First-principles data

formula	symmetry	case	method	remark	result
C6H4F8N2O6	#2	ε_[100] = -1.5%, uniaxial	HSE06+D3	-	theoretical VBM–CBM gap 6.37 eV
Ni3Pt4Cu	P4/mmm	at 2.5 GPa	PBEsol+DMFT	-	largest long-lived d-shell local moment in the paramagnetic state 0.330 μ_B; maximum equal-time d-shell moment 1.060 μ_B; QP mass enhancement 1.519
Mo3Pt5	Cmmm	-	MEAM (force field)	doubtful: it relaxed to a cell whose proportions differ from the given one's by over 8%	Θ_D (elastic) 285.6 K
Ti2MnPt2CuMg2	#115	-	MACE-MPA-0 (machine-learned potential)	-	softest optical mode frequency at q = 0 (negative if unstable) 50.50 cm⁻¹
C13H9BrN2O2Se	#14	-	r²SCAN+D3(BJ)	-	V/N 10.9 A^3/atom
Hf3Co2V2Si5	Pmm2	-	DFT-PBEsol	-	V/N 16.0 A^3/atom
intermetallic AgAu7CuSn2	#8	ε_[100] = -1.5%, uniaxial	DFT-r2SCAN	-	maximum first-shell Ag–neighbour separation r_max 3.364 Å; average transverse strain 0.727 %
C5H8N4O4	#9	-	r²SCAN+D3(BJ)	-	hole conductivity effective mass (directional harmonic mean) 3.441 m_e